Simulation summary

When BaAl2SiS6 in P1, triclinic is calculated with r2SCAN meta-GGA, the maximum polar-mode LO frequency ω_LO is 567 1/cm.
We ran r2SCAN and r2SCAN+rVV10 on ordered Mg0.5Cd0.5Te in Cm, monoclinic and found that its maximum polar-mode LO frequency ω_LO is 279 1/cm.
When LaCrRuO6 in P-1, triclinic is calculated with r2SCAN+U and HSE06, the maximum polar-mode LO frequency ω_LO is 744 1/cm.
We ran r2SCAN and r2SCAN+rVV10 on KInBr3 in P-3, trigonal and found that its maximum polar-mode LO frequency ω_LO is 243 1/cm.
We ran r2SCAN and r2SCAN+rVV10 on scandium oxybromide in Pmmn, orthorhombic and found that its maximum polar-mode LO frequency ω_LO is 640 1/cm.
When lanthanum niobate in P2/c, monoclinic is calculated with r2SCAN meta-GGA, the maximum polar-mode LO frequency ω_LO is 825 1/cm.
When Mg3ZnO4 in P4/mmm is calculated with r2SCAN meta-GGA, the maximum polar-mode LO frequency ω_LO is 694 1/cm.
When CsRe(H3PO4)(HPO4)2 in P-1, triclinic is calculated with r2SCAN and HSE06, the maximum polar-mode LO frequency ω_LO is 3344 1/cm.
We ran r2SCAN and r2SCAN+rVV10 on LaCuTeSe in P21/c and found that its maximum polar-mode LO frequency ω_LO is 209 1/cm.
When NiMnO2F2 in P2/c, monoclinic is calculated with r2SCAN+U and HSE06, the maximum polar-mode LO frequency ω_LO is 749 1/cm.
When thorium nitride fluoride in R-3m, rhombohedral is calculated with r2SCAN meta-GGA, the maximum polar-mode LO frequency ω_LO is 629 1/cm.
When MnSc2O4 in Fd-3m, cubic is calculated with r2SCAN+U and HSE06, the maximum polar-mode LO frequency ω_LO is 684 1/cm.
When K3B6O10Br in R3m, rhombohedral is calculated with r2SCAN meta-GGA, the maximum polar-mode LO frequency ω_LO is 1436 1/cm.
We ran r2SCAN meta-GGA on BiZn2SbO6 in R3 and found that its maximum polar-mode LO frequency ω_LO is 683 1/cm.
When Ag2CdZn3Ga2S8 in P1, triclinic is calculated with r2SCAN meta-GGA, the maximum polar-mode LO frequency ω_LO is 381 1/cm.
We ran r2SCAN and r2SCAN+rVV10 on CaLaCuSe3 in Cmcm, orthorhombic and found that its maximum polar-mode LO frequency ω_LO is 233 1/cm.
When In5As3Se3 in Pmm2, orthorhombic is calculated with r2SCAN and r2SCAN+rVV10, the maximum polar-mode LO frequency ω_LO is 248 1/cm.
When Nd2NCl3 in Pbcn, orthorhombic is calculated with r2SCAN meta-GGA, the maximum polar-mode LO frequency ω_LO is 569 1/cm.
We ran r2SCAN and PBEsol+U on NiAsF in P21, monoclinic and found that its maximum polar-mode LO frequency ω_LO is 484 1/cm.
When Mg2ZrO4 in C2/m, monoclinic is calculated with r2SCAN meta-GGA, the maximum polar-mode LO frequency ω_LO is 750 1/cm.
We ran r2SCAN and r2SCAN+rVV10 on ordered Ga0.5Al0.5Te in P-6m2, hexagonal and found that its maximum polar-mode LO frequency ω_LO is 285 1/cm.
When tetragonal dysprosium niobate is calculated with r2SCAN meta-GGA, the maximum polar-mode LO frequency ω_LO is 830 1/cm.
When C16H14K2N6O5 in C2, monoclinic is calculated with r2SCAN and r2SCAN+rVV10, the maximum polar-mode LO frequency ω_LO is 3459 1/cm.
When K3PtH5 in P4/mbm is calculated with r2SCAN meta-GGA, the maximum polar-mode LO frequency ω_LO is 1779 1/cm.